First-principles data

Mo(CH2CHCHCH2)2 adsorbed on Mo(110)
functional: rev-vdW-DF2
q_Bader(ads): -2.10 e
adsorption-induced work function change at a coverage of one adsorbate per 1.12 nm²: -1.06 eV
wavenumber of the stiffest harmonic adsorbate mode: 3047 cm⁻¹

AlMe3 adsorbed on β-Si3N4(10-10) with 4.5 NH2 and 4.5 NH per nm², non-dissociative adsorption, θ = 0.76 nm⁻²
functional: rev-vdW-DF2//r2SCAN+rVV10
remark: not checked against measurements; counts from the monomer, though the vapour can be largely dimers
adsorption energy (negative if bound): -1.45 eV